1. decomposition of the NiI adsorbate to Ni and I adatoms on nickel (111): rev-vdW-DF2 Ni-I bond length in the transition state (breaking bond) 3.19 Å, imaginary frequency of the transition state (magnitude, rigid slab) 43 cm-1, net Bader charge of the adsorbate at the transition state -0.08 e, zero-point vibrational energy correction to the forward reaction barrier -0.01 eV